Calculated properties

film of Rb₃AuO(110) on HfSiO₄(101); r²SCAN+rVV10 with HSE06 band edges; valence offset (film less substrate) 1.39 eV; conduction offset (film less substrate) -4.92 eV